crystal, symmetry, case, method, conduction-band deformation potential [eV]
PbSb2Te4, No. 166, "temperature: 600, bands: hse06, carriers: electrons, doping: 19", "strained cells' levels (r2SCAN, without spin-orbit coupling)", 3.8
MgZn2Te3, No. 44, -, "strained cells' levels (r2SCAN, without spin-orbit coupling)", 5.7
Li2WO4, No. 227, "temperature: 600, bands: hse06, carriers: electrons, doping: 19", "strained cells' levels (r2SCAN, without spin-orbit coupling)", 1.9
CdZn4Se5, No. 119, -, "strained cells' levels (r2SCAN, without spin-orbit coupling)", 5.9
ZnTeO4, No. 13, -, "strained cells' levels (r2SCAN, without spin-orbit coupling)", 6.6
AgZnInSe3, No. 8, -, "strained cells' levels (r2SCAN, without spin-orbit coupling)", 4.6
Hg2Zn2Te3S, No. 5, -, "strained cells' levels (r2SCAN, without spin-orbit coupling)", 5.8
K2AgTaTe4, No. 70, -, "strained cells' levels (r2SCAN, without spin-orbit coupling)", 0.7
Ru2SeS3, No. 148, "temperature: 600, bands: hse06, carriers: electrons, doping: 19", "strained cells' levels (r2SCAN, without spin-orbit coupling)", 0.5
ZnBeTe2, I-42d, "temperature: 600, bands: hse06, carriers: electrons, doping: 19", "strained cells' levels (r2SCAN, without spin-orbit coupling)", 2.9
Ag2MgSiS4, I-42m, -, "strained cells' levels (r2SCAN, without spin-orbit coupling)", 4.7
Cu2CdSiTe2S2, No. 5, -, "strained cells' levels (r2SCAN, without spin-orbit coupling)", 5.9
BeZnSi2As4, No. 82, -, "strained cells' levels (r2SCAN, without spin-orbit coupling)", 2.3
PbSiO3, No. 148, -, "strained cells' levels (r2SCAN, without spin-orbit coupling)", 3.7
SrGeOSe2, No. 19, -, "strained cells' levels (r2SCAN, without spin-orbit coupling)", 1.1
CuInTe2, I-42d, -, "strained cells' levels (r2SCAN, without spin-orbit coupling)", 6.0
nitratine (NaNO3), -, -, "strained cells' levels (r2SCAN, without spin-orbit coupling)", 0.6
pyrochlore Y2Ge2O7, Fd-3m, -, "strained cells' levels (r2SCAN, without spin-orbit coupling)", 11.7
MgZnSeS, No. 156, -, "strained cells' levels (r2SCAN, without spin-orbit coupling)", 4.5
Mg3Te2Se, No. 9, -, "strained cells' levels (r2SCAN, without spin-orbit coupling)", 3.3
CuBe2AlTe4, No. 121, -, "strained cells' levels (r2SCAN, without spin-orbit coupling)", 1.6
K2PbIn2O6, No. 12, -, "strained cells' levels (r2SCAN, without spin-orbit coupling)", 3.2
Ga4GeSb2Se, No. 82, "temperature: 600, bands: hse06, carriers: electrons, doping: 19", "strained cells' levels (r2SCAN, without spin-orbit coupling)", 5.9
Tl2Cu2ZrTe4, No. 21, -, "strained cells' levels (r2SCAN, without spin-orbit coupling)", 1.6
chalcopyrite CuAlSe2, I-42d, -, "strained cells' levels (r2SCAN, without spin-orbit coupling)", 6.4
SnGeO3, No. 148, -, "strained cells' levels (r2SCAN, without spin-orbit coupling)", 3.6
chalcopyrite AgAlTe2, -, -, "strained cells' levels (r2SCAN, without spin-orbit coupling)", 6.1
Ag2MgGeSe4, No. 82, -, "strained cells' levels (r2SCAN, without spin-orbit coupling)", 4.3
PbZrO4, I41/a, -, "strained cells' levels (r2SCAN, without spin-orbit coupling)", 4.0
alpha′-Ga2S3, No. 9, -, "strained cells' levels (r2SCAN, without spin-orbit coupling)", 4.7
Zn5Te4S, Imm2, -, "strained cells' levels (r2SCAN, without spin-orbit coupling)", 5.4
Ag2MgGeTe4, I-4, -, "strained cells' levels (r2SCAN, without spin-orbit coupling)", 3.0